Crystal, System, Method, Remark, E_mix (reference: PbSeO3 and PbSO3 sheets of the same type) [meV per atom]
Pb2SeSO6, sheet, HSEsol, doubtful: it includes the strain energy of another functional's geometry, 1.828